Calculated properties

## AlN (aluminum nitride) (R3m)
r²SCANh results
calculated energy band gap: 5.2 eV
experimental value: AlN (P63mc): band gap 5.9 eV

## intermetallic Co₃Ni₃Cu (Cm)
HSE12s results
calculated energy band gap: 0.0 eV

## intermetallic PtZn₂Ag₂ (Cm)
AM05 results
density of states within about 0.2 eV of the Fermi energy: 0.235 states/eV per atom

## Cu2B2SSe3 (C2), C2 order with 42% unlike pairs
r²SCAN results
cell volume per atom: 16 Å³/atom